Simulation summary

formula; system; method; remark; result
N2H4(ad) → NH2NH(ad) + H(ad) on EtCp/Ir(211) (EtCp precoverage 1.6 × 10¹⁴ cm⁻²); lateral cell area: 1.82 nm²; optB88-vdW//rev-vdW-DF2; not checked against measurements; reaction energy (each species adsorbed separately) -0.69 eV
decomposition of surface-bound PFO to surface-bound PF and oxygen adatom on Co(0001); -; RPBE//rev-vdW-DF2; not checked against measurements; reaction energy (each species adsorbed separately) -0.05 eV
SiH4* + F* → SiH3* + HF* step on Si-terminated MoSi2(112) (tetragonal phase) at 9.7 nm⁻² F precoverage; lateral cell area: 1.24 nm²; r²SCAN+rVV10//rev-vdW-DF2; "not checked against measurements; the surface itself rearranges; may include a further rebuilding of the surface"; reaction energy (each species adsorbed separately) 0.66 eV
amorphous As2Se3; reaction As-As + HF → As-F + H-As of one molecule with one As-As bond, at one 2.57 Å bond picked for a low product, with the attacked As bonded to 2 Se and 1 As, and the leaving As to 2 Se and 1 As at angles of 97° and 98° to the bond; PBE0-D3(BJ) on r²SCAN+rVV10 geometries; "the same calculation in r2SCAN+rVV10 missed its lab check on reaction energies; a learned potential made the glass"; reaction energy (from the free gas and the empty glass, negative if favourable) 0.12 eV
amorphous La2Hf2O7; reaction La-O + NH3 → La-NH2 + H-O of one molecule with one La-O bond, at one 2.41 Å bond picked for a low transition state and for a low product, with the attacked La bonded to 6 O, and the leaving O to 1 Hf and 2 La at angles of 86° and 117° to the bond; PBE0-D3(BJ) on r²SCAN+rVV10 geometries; "the same calculation in r2SCAN+rVV10 missed its lab check on reaction energies; a learned potential made the glass; other bonds change too; the search is unsure in glasses with a metal; the energy may include a settling of the glass"; reaction energy (from the free gas and the empty glass, negative if favourable) -0.28 eV
reaction Si3H8* → SiH3SiH2* + SiH3* on Ni/Si-terminated NiSi(111) precovered with 8.6 CO per nm²; lateral cell area: 1.16 nm²; r²SCAN+rVV10//rev-vdW-DF2; "not checked against measurements; the surface itself rearranges; the layer rearranges into a higher form than its reference, and a lower one may exist"; reaction energy (each species adsorbed separately) 0.23 eV
a-SiCN:H with 21 at.% H (modeled as Si46N32C26H28); reaction Si-N + HCl → Si-Cl + H-N of one molecule with one Si-N bond, single representative site, bond length 1.73 Å, nearest neighbors 1 H, 2 N and 1 C for the attacked Si and 3 Si for the leaving N, Si–N–Si angles of 123° and 126° with the breaking bond; r²SCAN+rVV10; "this method missed its lab check on reaction energies; the glass is a bond-switching model; other bonds change too; this glass's gap and easiest reactions may be those of defects; the molecule splits at another bond first; the attacked bond doesn't fully break"; reaction energy (from the free gas and the empty glass, negative if favourable) 2.29 eV
reaction Al(CH3CH(CH2)CH3)(acac)* → Al(CH3CH(CH2)CH3)* + acac* on Al-terminated Ni2Al3(10-11); acac: acetylacetonate; optB88-vdW//rev-vdW-DF2; this method puts whole depositions too far uphill; reaction energy (each species adsorbed separately) 0.30 eV
SiHCl3* → SiHCl2* + Cl* over RuSi(110) in the CsCl structure type, Ru/Si-terminated, carrying 3.1 PF3/nm²; lateral cell area: 0.97 nm²; optB88-vdW//rev-vdW-DF2; not checked against measurements; reaction energy (each species adsorbed separately) -0.55 eV
β-ZrF4(100); "ligand transfer F* + TiCl4 → Cl* + TiFCl3, which hands Cl to a top Zr atom (originally bonded to 6 F; already with 2 Cl in place of as many F), 1.54 nm² cell"; HSE06-D3(BJ)//r²SCAN+rVV10; "not checked against measurements; other bonds change too"; "reaction energy (from the separated reactants to the separated products) 0.15 eV; reaction energy (from the separated reactants to the adsorbed products, before desorption) -0.91 eV; desorption energy of the gaseous product 1.06 eV"
reaction Zr(C2H5)CpCl2* → ZrCpCl2* + C2H5* on Al-terminated D023-ZrAl3(110); -; r²SCAN+rVV10//rev-vdW-DF2; "this method puts whole depositions too far uphill; a bond is so stretched that an adsorbate may be little more than its pieces"; reaction energy (each species adsorbed separately) -0.48 eV
decomposition of surface-bound RhO2 to surface-bound RhO and oxygen adatom on Rh(100); -; rev-vdW-DF2; this method puts whole depositions too far uphill; reaction energy (each species adsorbed separately) 0.13 eV
surface reaction Hf(NH3)I3_ads → Hf(NH3)I2_ads + I_ads on HfN(100), Hf/N termination; -; RPBE//rev-vdW-DF2; this method puts whole depositions too far uphill; reaction energy (each species adsorbed separately) -0.19 eV
the reaction chd* → cyclo[CH2CHCHCHCHCH]* + H* on Si/Ti-terminated Ti5Si3(0001); chd: 1,3-cyclohexadiene; rev-vdW-DF2; "not checked against measurements; the program warned about an electronic state"; reaction energy (each species adsorbed separately) -0.99 eV
SiH4(a) → SiH3(a) + H(a) on Si-terminated CoSi2(111) predosed to a coverage of 5.4 Co atoms/nm²; lateral cell area: 1.12 nm²; rev-vdW-DF2; "not checked against measurements; an adsorbed state may be short-lived; it may split as it lands"; reaction energy (each species adsorbed separately) -0.97 eV
SiH3Cl* → SiH3* + Cl* on Mo3Si(110), Si-terminated, 3.0 CO nm⁻² precoverage; lateral cell area: 1.35 nm²; RPBE//rev-vdW-DF2; not checked against measurements; reaction energy (each species adsorbed separately) 0.11 eV
reaction MoBr2* + H* → MoBr* + HBr* on Si-terminated Mo5Si3(110); -; r²SCAN+rVV10//rev-vdW-DF2; this method puts whole depositions too far uphill; reaction energy (each species adsorbed separately) 2.69 eV
Al–F bond cleavage in Al(CH3CH(CH2)CH3)F* to give Al(CH3CH(CH2)CH3)* and F* on Al-terminated NiAl(100); -; r²SCAN+rVV10//rev-vdW-DF2; this method puts whole depositions too far uphill; reaction energy (each species adsorbed separately) -0.37 eV
reaction Sc(acac)3* + H* → Sc(acac)2* + Hacac* on Sc/Si-terminated ScSi(010) (axes c < a < b); Hacac: acetylacetone (enol), acac: acetylacetonate; optB88-vdW//rev-vdW-DF2; this method puts whole depositions too far uphill; reaction energy (each species adsorbed separately) 0.04 eV
amorphous SrTiO3; reaction Sr-O + H2 → Sr-H + H-O of one molecule with one Sr-O bond, at one 2.54 Å bond picked for a low transition state, with the attacked Sr bonded to 7 O, and the leaving O to 1 Ti and 3 Sr at angles of 100°, 104° and 146° to the bond; PBE0-D3(BJ) on r²SCAN+rVV10 geometries; "the same calculation in r2SCAN+rVV10 missed its lab check on reaction energies; a learned potential made the glass; other bonds change too; the search is unsure in glasses with a metal; reducing the cations instead may be far more favourable; the attacked bond doesn't fully break"; reaction energy (from the free gas and the empty glass, negative if favourable) 0.03 eV
MgSiO3 with an amorphous structure; reaction Si-O + HBr → Si-Br + H-O of one molecule with one Si-O bond, average of 3 typical bonds; rev-vdW-DF2 on r²SCAN+rVV10 geometries; "the same calculation in r2SCAN+rVV10 missed its lab check on reaction energies; a learned potential made the glass; the search is unsure in glasses with a metal; many such bonds gave no path; at some sites the attacked bond doesn't fully break; at some sites it includes a lasting rearrangement of the glass"; reaction energy (from the free gas and the empty glass, negative if favourable) 1.57 eV
H-terminated 4H-SiC(0001) (one H per surface Si atom); etch step (*C)3Si• + CCl4(g) → (*C)3SiCl + CCl3(g) (the dangling bond taking Cl from CCl4), 0.98 nm² slab model; HSE06-D3(BJ)//r²SCAN+rVV10 with a ωB97M-V cluster correction; "not checked against measurements; on the hexagonally stacked one of this polytype's two terraces"; "reaction energy (from the separated reactants to the separated products) -2.15 eV; reaction energy (from the separated reactants to the adsorbed products, before desorption) -2.50 eV; desorption energy of the gaseous product 0.35 eV"
breakdown of RuCl2(CO) already adsorbed on Al/Ru-terminated RuAl(110) into RuCl2* and CO*; -; RPBE//rev-vdW-DF2; this method puts whole depositions too far uphill; reaction energy (each species adsorbed separately) -0.50 eV
the reaction CH3NH2* → CH2NH2* + H* on Al/Cu-terminated θ-CuAl2(101); -; r²SCAN+rVV10//rev-vdW-DF2; not checked against measurements; reaction energy (each species adsorbed separately) 0.22 eV
otherwise hydrogen-terminated Ge(001) 2x1 surface; reaction I* + H* → HI(g) (recombinative desorption) at neighbouring atoms of two dimers in one row (Ge-I and Sn-H), lateral cell area of 2.56 nm²; rev-vdW-DF2//r²SCAN+rVV10; not checked against measurements; reaction energy (to the separated products) 1.82 eV
the reaction SiH3CH3* → SiH2CH3* + H* on Ni-terminated δ-Ni2Si(100) (axes b < a < c) precovered with 7.6 CH3 per nm²; 1.05 nm² cell; RPBE//rev-vdW-DF2; "not checked against measurements; the surface itself rearranges; the layer rearranges into a higher form than its reference, and a lower one may exist; the search may have missed a lower arrangement of the layer"; reaction energy (each species adsorbed separately) 1.15 eV
otherwise clean InP(110) surface; reaction Cl* + H* → HCl(g) (recombinative desorption) at two top atoms that face each other across a trough (In-Cl and P-H), lateral cell area of 1.47 nm²; rev-vdW-DF2//r²SCAN+rVV10; not checked against measurements; "reaction energy (to the separated products) 1.23 eV; reaction energy (to the adsorbed products, before desorption) 0.95 eV; desorption energy of the gaseous product 0.29 eV"
amorphous Hf2Si2O5N2; reaction Si-N + HCl → Si-Cl + H-N of one molecule with one Si-N bond, at one 1.75 Å bond picked for a low transition state, with the attacked Si bonded to 2 O and 2 N, and the leaving N to 3 Si at angles of 110° and 120° to the bond; r²SCAN on r²SCAN+rVV10 geometries; "the same calculation in r2SCAN+rVV10 missed its lab check on reaction energies; a learned potential made the glass; other bonds change too; the search is unsure in glasses with a metal; the attacked bond doesn't fully break"; reaction energy (from the free gas and the empty glass, negative if favourable) 0.80 eV
hydrogenated amorphous silicon, with 10% H (modelled as H12Si108); reaction Si-Si + CH3OH → Si-OCH3 + H-Si of one molecule with one Si-Si bond, at one 2.36 Å bond picked as typical, with the attacked Si bonded to 4 Si, and the leaving Si to 4 Si at angles of 88°, 102° and 111° to the bond; rev-vdW-DF2 on r²SCAN+rVV10 geometries; "the same calculation in r2SCAN+rVV10 missed its lab check on reaction energies; a learned potential made the glass; some cells of the glass have a lower form"; reaction energy (from the free gas and the empty glass, negative if favourable) 1.19 eV
dissociation of adsorbed AlH(CH3)2 into adsorbed AlH(CH3) and CH3 on Al-terminated Al3Ta(110) with 17.9 preadsorbed Ta atoms per nm²; lateral cell area: 1.4 nm²; optB88-vdW//rev-vdW-DF2; "this method puts whole depositions too far uphill; it may split as it lands; an adsorbed state may be short-lived"; reaction energy (each species adsorbed separately) -0.60 eV
fragmentation Ta(CH3O)3(NH2)(a) → Ta(CH3O)2(NH2)(a) + CH3O(a) on (10-11)-oriented ε-TaN with nitrogen termination; -; rev-vdW-DF2; this method puts whole depositions too far uphill; reaction energy (each species adsorbed separately) -0.28 eV
the reaction SiH3CH3* → CH3* + SiH3* on Si-terminated MnP-type RhSi(011) (axes b < a < c) precovered with 4.4 PF3 per nm²; 1.58 nm² cell; rev-vdW-DF2; not checked against measurements; reaction energy (each species adsorbed separately) -0.28 eV